First-principles data

| formula | space group | case | method | result |
|---|---|---|---|---|
| Lu2Ge2O7 | C2/m | - | GGA-PBEsol | mean electron effective mass 0.40 m_e |
| Ga3B2P3Sb2(11-20) surface | R3m | 7.5 Å thick film | DFT-LDA | electron affinity 4.41 eV |